Simulation summary

Compound; System; Method; Remark; Result
Al at the Σ5 symmetric tilt grain boundary with [001] tilt axis and (210) GB plane in bcc Mo; areal solute density 1/0.89 nm⁻²; DFT (r2SCAN); only its sign was checked against measurements; "change in ideal work of separation per segregant atom, Rice-Wang thermodynamic model, segregant at its most favourable site on either fracture surface (negative if embrittling) -0.98 eV; change in work of separation per area, solute in the most favourable surface site on either side of the fracture -0.18 J m⁻²"
interfacial Mg in the Cu(111)/N-TiN(111) coincidence interface (N-terminated TiN); solute coverage 1 atom per 0.66 nm², 4:3 coincidence cell, 30° rotation, TiN strained -2.4% and -2.4%; DFT-PBEsol; "the same calculation in r2SCAN missed its lab check; an idealized interface, with no sites tried inside the TiN; the two sides sheared, so it depends on the coverage"; change in ideal work of separation per segregant atom, Rice-Wang thermodynamic model, segregant on the TiN fracture surface (negative if embrittling) -1.83 eV
interstitial O at the metastable form of the coincidence interface of Al-terminated θ-CuAl2(001) with Ta-terminated WC-type TaN(0001); one solute atom per 1.08 nm², matched at 3:15 surface cells, rotated by 15°, TaN strained by 0.1% and -3.7%; DFT (r2SCAN); "this method missed its lab check; an idealized interface, with no sites tried inside the TaN; the clean interface may be only metastable; the host has moments that may be an artifact; the conductor would break within itself first; the fracture surfaces are metastable"; "change in ideal work of separation per segregant atom, Rice-Wang thermodynamic model, segregant on the CuAl₂ fracture surface (negative if embrittling) -0.24 eV; change in work of separation per unit area, solute on the CuAl₂ fracture surface -0.04 J m⁻²"
Mg-segregated Mo(110)/Ru(0001) coincidence interface; area per solute 1.05 nm², surface cell ratio 15:16, relative rotation 24.7°, residual Ru strain 3% / 0.9%; RPBE; "the same calculation in r2SCAN missed its lab check; an idealized interface, with no sites tried inside the Ru"; Rice-Wang change in cleavage work per impurity atom (negative when embrittling), impurity left on the Ru side of the cleaved interface -1.02 eV
sulfur at the coincidence interface joining Rh(111) to bcc Ta(110); area per solute 0.75 nm², surface cell ratio 6:5, relative rotation 19.5°, residual Ta strain -0.4% / -2.4%; DFT-PBEsol; "the same calculation in r2SCAN missed its lab check; an idealized interface, with no sites tried inside the Ta; the conductor would break within itself first"; Rice-Wang change in cleavage work per impurity atom (negative when embrittling), impurity left on the Rh side of the cleaved interface -2.38 eV
MnP-type NiSi with S substituted on Ni sites at the (110) twin boundary; areal solute density 1/0.68 nm⁻²; DFT-PBEsol; "not checked against measurements; the fracture surfaces are metastable"; solute-induced change in the work of separation per solute atom in the Rice-Wang model, solute staying where cleavage leaves it (negative = embrittling) -1.88 eV
interfacial Mg in the Al(111)/Ti-TiN(111) coincidence interface (Ti-terminated TiN); solute coverage 1 atom per 0.90 nm², 13:12 coincidence cell, 16.1° rotation, TiN strained -1.7% and -1.7%; DFT (r2SCAN); "this method missed its lab check; an idealized interface, with no sites tried inside the TiN; the fracture surfaces are metastable; the conductor would break within itself first"; "change in ideal work of separation per segregant atom, Rice-Wang thermodynamic model, segregant on the TiN fracture surface (negative if embrittling) -0.31 eV; change in work of separation per unit area, solute on the TiN fracture surface -0.06 J m⁻²"
S at the coherent Cu(111)–2 ML h-BN interface; solute coverage 1 atom per 0.66 nm², 1:1 coincidence cell, 0° rotation, BN strained 0.7% and 0.7%; rev-vdW-DF2; "the same calculation in r2SCAN missed its lab check; an idealized interface, with no sites tried inside the BN"; Rice-Wang change in cleavage work per impurity atom (negative when embrittling), impurity left on the Cu side of the cleaved interface -0.57 eV
Bi at the coincidence interface of Cu(111) with O-terminated α-Al2O3(0001); one solute atom per 0.72 nm², matched at 13:4 surface cells, rotated by 13.9°, Al2O3 strained by -4.2% and -4.2%; DFT (r2SCAN); "this method missed its lab check; an idealized interface, with no sites tried inside the Al2O3; the host has moments that may be an artifact; the fracture surfaces are metastable; the conductor would break within itself first; the bare oxygen-rich face may have a lower form"; "Rice-Wang change in cleavage work per impurity atom (negative when embrittling), impurity left on the Cu side of the cleaved interface -1.97 eV; ΔW_sep per unit area, solute staying with the Cu slab on separation -0.44 J m⁻²"
W at the coincidence interface of Cu(111) with bcc Ta(110); one solute atom per 0.78 nm², matched at 14:10 surface cells, rotated by 10.2°, Ta strained by 3.1% and -2.7%; DFT (r2SCAN); "this method missed its lab check; an idealized interface, with no sites tried inside the Ta; the conductor would break within itself first"; "Rice-Wang change in cleavage work per impurity atom (negative when embrittling), impurity left on the Cu side of the cleaved interface 1.08 eV; ΔW_sep per unit area, solute staying with the Cu slab on separation 0.22 J m⁻²"
interstitial N at the coincidence interface of Si-terminated NiSi2(111) with Ti-terminated TiN(111); solute coverage 1 atom per 0.88 nm², 7:12 coincidence cell, 10.9° rotation, TiN strained -2.8% and -2.8%; DFT-PBEsol; "the same calculation in r2SCAN missed its lab check; an idealized interface, with no sites tried inside the TiN; the conductor would break within itself first"; change in ideal work of separation per segregant atom, Rice-Wang thermodynamic model, segregant on the NiSi₂ fracture surface (negative if embrittling) 1.48 eV
B on the Si sublattice at the Σ3 (112)[1-10] symmetric tilt GB of CaF2-type CoSi₂; areal solute density 1/1.04 nm⁻²; DFT (r2SCAN); "not checked against measurements; may not be fully relaxed; the fracture surfaces are metastable"; "solute-induced change in the work of separation per solute atom in the Rice-Wang model, solute staying where cleavage leaves it (negative = embrittling) -0.10 eV; work of separation with solute minus that without, per area (solute not moved to another surface site after cleavage) -0.02 J m⁻²; FS segregation energy of the solute from a substitutional site in bulk CoSi₂, solute remaining at the site exposed by cleavage (negative = bound) -1.03 eV"